Calculations on I-42d CdGeAs2(100) on Fm-3m MgSe(100) with r2SCAN+rVV10 with HSE06 band edges yield a valence offset (film less substrate) of 1.49 eV and a conduction offset (film less substrate) of -0.588 eV.
Calculations on LaN(100) covered by BaZrO$_3$(100) with r2SCAN+rVV10 with HSE06 band edges yield a valence offset (film less substrate) of -1.76 eV and a conduction offset (film less substrate) of 2.28 eV.
With r2SCAN+rVV10 with HSE06 band edges, we obtain for MoSe$_2$(0001) covered by ZnGeO$_3$(0001) a valence offset (film less substrate) of -2.02 eV and a conduction offset (film less substrate) of 1.04 eV.
Calculations on C2/m HgCdO2(100) on Fm-3m PbF2(111) with r2SCAN+rVV10 with HSE06 band edges yield a valence offset (film less substrate) of 1.22 eV and a conduction offset (film less substrate) of -2.36 eV.
With r2SCAN+rVV10 with HSE06 band edges, we obtain for GeSb$_2$Te$_4$(0001) covered by BaGeF$_6$(11$\bar{2}$0) a valence offset (film less substrate) of -5.79 eV and a conduction offset (film less substrate) of 2.54 eV.
Calculations on Rb$_2$PtC$_2$(10$\bar{1}$0) covered by GaP(110) with r2SCAN+rVV10 with HSE06 band edges yield a valence offset (film less substrate) of -1.56 eV and a conduction offset (film less substrate) of -0.840 eV.
Calculations on cubic C(110) covered by CuAlS$_2$(110) with r2SCAN+rVV10 with HSE06 band edges yield a valence offset (film less substrate) of 0.125 eV and a conduction offset (film less substrate) of -2.04 eV.
With r2SCAN+rVV10 with HSE06 band edges, we obtain for InGaP$_2$(100) [zincblende (110)] covered by HfS$_2$(0001) a valence offset (film less substrate) of -1.29 eV and a conduction offset (film less substrate) of -1.22 eV.